Computed values

SevenNet-l3i5 (machine-learned potential) predicts that MgCdInGa3O8 in R3m has a ΔH_f of -1.80 eV/atom. PET-OMat-S (machine-learned potential) gives Cs2SnBr2I4 in I4/mmm a ΔH_f of -1.17 eV/atom. revPBE predicts that InGaN2 in Pmc21 (remark: doubtful: it includes the strain energy of another functional's geometry) has a ΔH_f of -0.13 eV/atom. optB88-vdW predicts that HfTaSe4 in P2/m (remark: doubtful: it includes the strain energy of another functional's geometry) has a ΔH_f of -1.06 eV/atom.